compound, case, theory, remark, Bader effective charge of the La being attacked [e], net Bader charge on the departing O [e], Bader effective charge of the F atom originating from the molecule [e], net atomic charge of the transferred H from Bader analysis [e]
LaAlO3 in non-crystalline form, "reaction La-O + HF → La-F + H-O of one molecule with one La-O bond, at one 2.5 Å bond picked as typical, with the attacked La bonded to 6 O, and the leaving O to 1 Al and 3 La at angles of 94°, 98° and 141° to the bond, in the product", r2SCAN+rVV10, a learned potential made the glass; other bonds change too; the molecule falls apart with no barrier, 2.18, -1.48, -0.82, 0.64